{"compound": "ScSbSe3", "space_group": "P21/m", "system": "sheet, 1 layer", "method": "BEEF-vdW", "conduction band minimum below the vacuum level [eV]": 4.9}